HSE06 predicts that C20H15NO (space group #2) has a theoretical band-gap energy of 2.82 eV. HSE06 gives TlCr(SO4)2 (space group P-3) a theoretical band-gap energy of 4.84 eV. r2SCAN predicts that NdIrSi3 (space group #107) (remark: 4f levels left out) has a theoretical band-gap energy of 0.00 eV. r2SCAN gives Mg14HfNb (space group Amm2) a theoretical band-gap energy of 0.00 eV. HSE06 predicts that BaSrGeO4 (space group #19) has a theoretical band-gap energy of 5.83 eV. r2SCAN predicts that Sc8GaSn2 (space group C2/m) has a theoretical band-gap energy of 0.00 eV. HSE06 gives Mg4SnBi (space group #15) a theoretical band-gap energy of 0.00 eV. r2SCAN+rVV10 gives Rb3Cd2Br3Cl4 (space group #71) a theoretical band-gap energy of 2.55 eV.